Computed values

GaN in the flat-layer P6_3/mmc-type hexagonal structure (planarity imposed), with Ca on 25% and Hf on 25% of cation sites, fully relaxed, single Ga₂₄Ca₁₂Hf₁₂N₄₈ SQS; r2SCAN+rVV10; mean Bader net atomic charge on gallium: 1.62 e; mean Bader net atomic charge on calcium: 1.43 e; mean Bader net atomic charge on hafnium: 2.34 e; mean Bader net atomic charge on nitrogen: -1.75 e
Dy-substituted wurtzite GaN (4.17% cation-site substitution), fully relaxed, single Ga₄₆Dy₂N₄₈ SQS; r2SCAN+rVV10; mean Bader net atomic charge on gallium: 1.66 e; mean Bader net atomic charge on dysprosium: 1.91 e; mean Bader net atomic charge on nitrogen: -1.67 e